Computed values

r²SCAN+rVV10 predicts that CoNiRu$_4$Ta$_2$ (P4/mmm) (uniaxially strained by -2% along [001]) has a D(E) averaged from about 0.2 eV below to about 0.2 eV above E$_F$ of 0.972 states/eV per atom.
HSEsol gives Ru$_2$Y$_3$Zn$_4$ (C2/m) (ε$_{biax}$ = +3% in the (001) plane) a D(E) averaged from about 0.2 eV below to about 0.2 eV above E$_F$ of 0.448 states/eV per atom, an E$_{strained}$ − E$_{unstrained}$ of 11.97 meV atom⁻¹ and a mean in-plane stress σ$_∥$ (positive = tensile) of 3.360 GPa.
r²SCAN predicts that Ti7Bi (I4/mmm) (+3% biaxial strain in the (110) plane) has a D(E) averaged from about 0.2 eV below to about 0.2 eV above E$_F$ of 1.118 states/eV per atom, an E$_{strained}$ − E$_{unstrained}$ of 21.73 meV atom⁻¹ and a mean in-plane stress σ$_∥$ (positive = tensile) of 6.664 GPa.
PBEsol predicts that lanthanum carbide (C2/c) has a D(E) averaged from about 0.2 eV below to about 0.2 eV above E$_F$ of 0.308 states/eV per atom, a G$_{Hill}$ of 37.93 GPa, a VRH-averaged elastic modulus E of 99.80 GPa, a Hill-averaged Poisson ratio of 0.315, a polycrystalline P-wave velocity of 5.086 km/s and a v$_t$ (polycrystal) of 2.641 km/s.
LDA predicts that LaPd$_2$ (Fd$\bar{3}$m) (lattice parameters set to YbPd$_2$ values) has a D(E) averaged from about 0.2 eV below to about 0.2 eV above E$_F$ of 0.554 states/eV per atom.
LDA predicts that C$_4$Hf$_4$Nb (I4/m) (ε$_{biax}$ = -2% in the (001) plane) has a D(E) averaged from about 0.2 eV below to about 0.2 eV above E$_F$ of 0.457 states/eV per atom.
HSE06 predicts that mercury(II) selenide (P6$_3$/mmc) (remark: doubtful) has a D(E) averaged from about 0.2 eV below to about 0.2 eV above E$_F$ of 0.236 states/eV per atom.
PBEsol predicts that AlCuIr$_2$ (P4/mmm) has a D(E) averaged from about 0.2 eV below to about 0.2 eV above E$_F$ of 0.926 states/eV per atom, an average Fermi velocity of 3.092 10⁵ m/s, a G$_{Hill}$ of 107.5 GPa, a VRH-averaged elastic modulus E of 283.1 GPa, a c$_{11}$ of 438.7 GPa and a c$_{12}$ of 121.7 GPa.
MGGAC predicts that WIr (Cmmm) (+1.5% shear strain between [001] and [100]) has a D(E) averaged from about 0.2 eV below to about 0.2 eV above E$_F$ of 0.709 states/eV per atom and an average Fermi velocity of 4.053 10⁵ m/s.
r²SCAN predicts that Au$_6$LaSi$_2$ (P4/mmm) (ε$_{biax}$ = -0.8% in the (001) plane) has a D(E) averaged from about 0.2 eV below to about 0.2 eV above E$_F$ of 0.363 states/eV per atom, an E$_{strained}$ − E$_{unstrained}$ of 0.271 meV atom⁻¹ and a mean in-plane stress σ$_∥$ (positive = tensile) of -0.266 GPa.
MS-PBEl gives Mn4Co2GaSi (P-4m2) (remark: doubtful) a D(E) averaged from about 0.2 eV below to about 0.2 eV above E$_F$ of 0.340 states/eV per atom, a spin polarisation near the Fermi level of 99.98 % and a largest single-site spin moment (m$_{max}$) of 2.909 μ_B.
HSE06 predicts that AlNiPdZr (P$\bar{6}$m2) has a D(E) averaged from about 0.2 eV below to about 0.2 eV above E$_F$ of 0.509 states/eV per atom.
optB88-vdW gives GaMg$_4$Sn$_5$ (P4/mmm) a D(E) averaged from about 0.2 eV below to about 0.2 eV above E$_F$ of 0.414 states/eV per atom.
r²SCAN+D3(BJ) gives Hf$_2$Se$_3$SnTe$_3$ (P3m1) (remark: doubtful: the average over energy may be far from the value at the Fermi level itself, and can even change the other way) a D(E) averaged from about 0.2 eV below to about 0.2 eV above E$_F$ of 0.170 states/eV per atom.
r²SCAN predicts that CW$_2$Zn (R$\bar{3}$m) has a D(E) averaged from about 0.2 eV below to about 0.2 eV above E$_F$ of 0.435 states/eV per atom and an average Fermi velocity of 4.170 10⁵ m/s.
PBEsol predicts that La3RuSn (Fmmm) has a D(E) averaged from about 0.2 eV below to about 0.2 eV above E$_F$ of 1.036 states/eV per atom.